Computed values

Si dangling bond (backed by two Si and one O) with added SH near the interface of HfO2/SiO2 on Si(001), 0.6 Å beneath the top (001) surface of Si in contact with SiO₂, interface 1 | r2SCAN meta-GGA (remark: one site in one model; this method missed its lab check) | S–H separation at charge state 0: 1.344 Å | harmonic S–H stretching wavenumber in charge state 0: 2644 1/cm | fundamental S-H stretch frequency (anharmonic), charge state 0: 2538 1/cm | harmonic S–D stretching frequency, charge state 0: 1899 1/cm | anharmonic ν(S-D), q = 0: 1844 1/cm